Within DFT (r2SCAN), wurtzite Al$_{0.67}$Sc$_{0.33}$N alloyed with Y at 8.33% of the cation sites ((0001)-oriented film at +2% epitaxial strain, biaxial, one Al$_{28}$Sc$_{16}$Y$_{4}$N$_{48}$ special quasirandom structure, uniform switching through the hexagonal layered (h-BN-type) phase) (remark: not checked against measurements) is found to have a barrier height for polarization switching of 128.3 meV per formula unit and a reaction energy of polarization switching, E$_{final}$ − E$_{initial}$, without dopant rearrangement of 2.9 meV per formula unit. Within r2SCAN+rVV10, a free-standing (211) slab of antipolar orthorhombic (Pbca) HfO$_{2}$ with 3 cation layers (indices based on a 10.0 × 5.2 × 5.0 Å unit cell, bare surfaces) (remark: not checked against measurements) is found to have a mean cation–O bond length for 2-coordinate O at the surface of 1.99 Å, a mean QTAIM charge of surface O with 2 nearest-neighbour cations of -1.25 e, a mean cation–O bond length for 3-coordinate O at the surface of 2.15 Å, a mean QTAIM charge of surface O with 3 nearest-neighbour cations of -1.33 e, a mean cation–O bond length for 4-coordinate O at the surface of 2.17 Å and a mean QTAIM charge of surface O with 4 nearest-neighbour cations of -1.34 e. Within r2SCAN+rVV10, the reaction Si-N + H2 → Si-H + H-N of one molecule with one Si-N bond in silicon-rich hydrogenated amorphous silicon nitride (SiN:H) with 13% H (modelled as Si52N56H16) (at one 1.79 Å bond picked for a low product, with the attacked Si bonded to 3 N and 1 Si, and the leaving N to 3 Si at angles of 111° and 128° to the bond, with the molecule beside it, before it reacts) (remark: the glass is a bond-switching model) is found to have a Bader atomic charge Q of the attacked silicon centre of 1.92 e, a q$_{Bader}$(leaving N) of -2.28 e, a Bader charge on the attacking H atom of the molecule of -0.04 e and a Bader charge of the transferred hydrogen of 0.02 e. [Fe(C$_{2}$H$_{3}$N$_{3}$)$_{2}$(H$_{2}$O)$_{4}$]3+ in water (octahedral, sextet, ligand bound by 2 ring N, protonated at ring N ×2; ligand, in any protonation state: 1,2,4-triazole) was studied in B3LYP-D4/C-PCM with 12 explicit outer waters, where its average distance between Fe and the coordinating ring N of the ligand equals 2.121 Å, its Fe–water bond distance (avg.) equals 2.041 Å, its hydrogen-bond number N$_{HB}$ (donor: solute, acceptor: outer waters) equals 9 and its n$_{HB}$ accepted from outer-shell waters equals 4. A Ga atom (bonded to 4 O; 3.27 Å from the defect) at an O vacancy holding one H (charge +1; as H on metal; the missing O was bonded to 3 In and 1 Ga; nearest metals Ga at 1.9 Å, In at 2.2 Å, In at 2.4 Å, In at 2.6 Å and Ga at 3.6 Å) in amorphous InGaZnO4 was studied in DFT (r2SCAN) (remark: such values missed their lab check; a learned potential made the glass), where its NQCC C_Q for Ga-71 equals 12.7 MHz and its EFG asymmetry parameter η equals 0.52. N_O in a-In$_{2}$O$_{3}$ (at an O site with original In–O bond lengths of 2.06, 2.13, 2.21 and 2.44 Å) was studied in DFT (r2SCAN) (remark: a learned potential made the glass; not checked against measurements, and a related check on crystals missed; a single hole may be bound too weakly; one site in one model; in a larger cell the conduction band may take its electrons), where its (+1/0) defect level below the bottom of the conduction band equals 0.21 eV and its (+1/0) defect level above the top of the valence band equals 0.71 eV. The Al-Ti pair (Al on Cu's site and Ti on Cu's site) in Cu (Fm$\bar{3}$m) (108-site supercell, pair separation 4.41 Å, lattice-site separation 4.37 Å, 2 common host neighbors) was studied in DFT (r2SCAN), where its minimum Ti-Cu distance equals 2.56 Å and its off-centre shift of titanium relative to its lattice site equals 0.02 Å. cubic zinc-blende Al$_{0.83}$Sc$_{0.17}$N with 4.17% of the cations substituted by Lu (zero pressure, one Al$_{38}$Sc$_{8}$Lu$_{2}$N$_{48}$ SQS) was studied in r2SCAN+rVV10 (remark: not checked against measurements), where its energy difference from the wurtzite phase, E − E$_{wurtzite}$ equals 82.7 meV per formula unit.